DFT results

We ran DFT-r2SCAN on Hg3Zn2S2Te3 in Imm2 and found that its V/N is 28 Å³/atom.
When AlB2-type chromium diboride is calculated with WC, the net spin moment is 0.3 Bohr magnetons per atom.
We ran DFT-HSE06 on NiAs-type aluminium phosphide in P6₃/mmc ((11-20) plane strained biaxially by -1.5%) and found that its average DOS within approximately ±0.2 eV of the Fermi level is 0.077 states/eV per atom, its ΔE vs. the undeformed cell is 5.237 meV atom⁻¹ and its mean in-plane normal stress in the tension-positive convention is -3.594 GPa.
We ran DFT-r2SCAN on Hf3As4 in C2/m and found that its formation enthalpy is -1.0 eV atom⁻¹.
We ran DFT-r2SCAN on FeCo3Pt4Ni6 in Pm and found that its net spin moment is 1.0 Bohr magnetons per atom.
We ran r²SCAN+rVV10 on PbMg₇S₆Se₂ in P3m1 and found that its average electron effective mass is 1.24 m_0.
When Ca3CuN2O in P4/mmm is calculated with DFT-PBEsol, the formation enthalpy is -1.3 eV atom⁻¹.
When ordered Sn₂PbS₀.₅Te₂.₅ in P3m1 is calculated with DFT-r2SCAN, the formation enthalpy is -0.4 eV atom⁻¹.
When VNiSi (vanadium nickel silicide) in Pnma ([001], [100] shear strain component = +0.75%) is calculated with TASK, the average DOS within approximately ±0.4 eV of the Fermi level is 0.700 states/eV per atom.
We ran PET-OMAD-S (machine-learned potential) on Sn₃Hg₃Se₅Te in P4mm (remark: without LO-TO splitting) and found that its top zone-centre optical mode is 149 cm-1.
We ran EAM (force field) on ZrCu8 in I4/mmm and found that its bulk modulus is 107 GPa.
We ran PET-OMat-S (machine-learned potential) on CuGaSi2O6 in R3 and found that its V/N is 9 Å³/atom.
We ran r²SCAN+D3(BJ) on TaNb₂WSe₈ (tantalum niobium tungsten selenide) in Pmm2 and found that its V/N is 22 Å³/atom.
When neptunium disilicide (NpSi₂) in C2/c ((001) plane strained biaxially by +1.5%) is calculated with MACE-MPA-0 (machine-learned potential), the ΔE vs. the undeformed cell is 4.187 meV atom⁻¹ and the mean in-plane normal stress in the tension-positive convention is 2.376 GPa.
We ran OFR2 on Cu3AuSn6 in R-3m and found that its calculated energy gap is 0.0 eV.
We ran DFT-r2SCAN on Ba₂RuZnN (barium ruthenium zinc nitride) in P4/mmm and found that its calculated energy gap is 0.0 eV.
We ran DFT-r2SCAN on Zr₂TiMoN₄ (zirconium titanium molybdenum nitride) in P2/m ((100) plane strained biaxially by +3%) and found that its V/N is 11 Å³/atom.
When intermetallic TaPd₁₂ in Im-3 is calculated with DFT-r2SCAN, the lowest Γ-point phonon frequency excluding acoustic modes (imaginary reported as negative) is 63.97 cm-1.
When LaTiNi2Ge2 in P-3m1 is calculated with DFT-PBEsol, the V/N is 17 Å³/atom.
We ran DFT-r2SCAN on Nb2VSi2 in P4/mbm and found that its ρ is 6.500 g/cm^3, its avg. NN distance r_NN is 2.483 Å, its lattice constant a is 6.506 Å, its c is 3.536 Å and its Nb-site bond length averaged over the 6 nearest neighbours is 2.618 Å.
We ran DFT-r2SCAN on MgSn4Te5 in I4/m (remark: doubtful: the gap is so narrow that the bands may be inverted) and found that its average electron effective mass is 0.22 m_0.
We ran DFT-HSE06 on intermetallic RuFeCoGa in F-43m and found that its net spin moment is 1.2 Bohr magnetons per atom.
When intermetallic MnCo₇ in Im-3m is calculated with MEAM (force field), the Hill-averaged shear modulus G_H is 57.72 GPa, the modulus of elasticity (Hill average) is 157.6 GPa, the C11 is 214.4 GPa, the C12 is 184.3 GPa, the C44 is 129.1 GPa and the Poisson's ratio (Voigt–Reuss–Hill average) is 0.365.
We ran DFT-r2SCAN on intermetallic Co₂AgCu in I-4m2 and found that its average DOS within approximately ±0.4 eV of the Fermi level is 0.608 states/eV per atom, its spin polarization ratio near the Fermi energy is -52.09 %, its largest on-site spin moment is 1.926 μ_B and its ΔE relative to the P4mm configuration is 13.61 meV atom⁻¹.
We ran SevenNet-0 (machine-learned potential) on intermetallic CrNi₃Al₂ in Cmmm and found that its formation enthalpy is -0.4 eV atom⁻¹.
We ran DFT (LDA) on Ba₃N (barium nitride) in Cmme (remark: doubtful: it includes the strain energy of another functional's geometry) and found that its formation enthalpy is -0.4 eV atom⁻¹.
We ran DFT-r2SCAN on Fe₂WCSn in P4/mmm and found that its bulk modulus is 194 GPa.
When Mg₃CdN₂O in P4/mmm is calculated with DFT-r2SCAN, the ρ is 4.604 g/cm^3, the avg. NN distance r_NN is 2.067 Å, the lattice constant a is 3.094 Å, the c is 8.642 Å and the Cd-site bond length averaged over the 2 nearest neighbours is 2.070 Å.
We ran DFT-r2SCAN on intermetallic Ta₃Ni₄ in I4/mmm ((110) plane strained biaxially by -1.6%) and found that its average DOS within approximately ±0.2 eV of the Fermi level is 0.462 states/eV per atom, its ΔE vs. the undeformed cell is 10.12 meV atom⁻¹ and its mean in-plane normal stress in the tension-positive convention is -7.716 GPa.
We ran PET-OMat-S (machine-learned potential) on intermetallic PdCu₂Ag in P4/mmm and found that its Hill-averaged shear modulus G_H is 40.13 GPa, its modulus of elasticity (Hill average) is 109.2 GPa, its C11 is 176.7 GPa, its C12 is 93.90 GPa, its C13 is 123.6 GPa and its C33 is 143.4 GPa.
We ran rVV10 on Zr3WSe8 in R-3m and found that its lowest Γ-point phonon frequency excluding acoustic modes (imaginary reported as negative) is 57.81 cm-1.
We ran SevenNet-0 (machine-learned potential) on antiperovskite Ca3SnO in Pm-3m and found that its polycrystalline longitudinal sound velocity is 5.025 km s⁻¹, its speed of sound (shear waves, polycrystal) is 2.861 km s⁻¹ and its Debye temperature from elastic constants is 334.3 K.